Computed values

monoclinic Ag<sub>2</sub>PdBr<sub>8</sub> [C2/m] was studied in r2SCAN+rVV10, where its principal component of the electric field gradient at the silver site equals 9.77 ×10²¹ V/m² and its quadrupole asymmetry parameter for silver equals 0.55.